First-principles data

Calculations on Ni2O3 [#167] with r2SCAN+U yield a shear modulus G of 82 GPa and an elastic modulus of 216 GPa. Calculations on Y6Tl3O2 [#139] with r2SCAN+rVV10 yield a shear modulus G of 37 GPa and an elastic modulus of 96 GPa. With r2SCAN, we obtain for Zr5C4O [#166] a shear modulus G of 154 GPa and an elastic modulus of 375 GPa. Calculations on thortveitite-type Mg2As2O7 with r2SCAN+U yield a shear modulus G of 56 GPa and an elastic modulus of 146 GPa. With PBEsol, we obtain for Ba2PtSb2 [#12] a shear modulus G of 22 GPa and an elastic modulus of 56 GPa. With r2SCAN, we obtain for Ti7Re(CO3)16 [#2] a shear modulus G of 27 GPa and an elastic modulus of 67 GPa. Calculations on Cu3In3O8 [#12] with r2SCAN yield a shear modulus G of 42 GPa and an elastic modulus of 116 GPa. Calculations on V2Os3Al [#123] with r2SCAN yield a shear modulus G of 158 GPa and an elastic modulus of 401 GPa.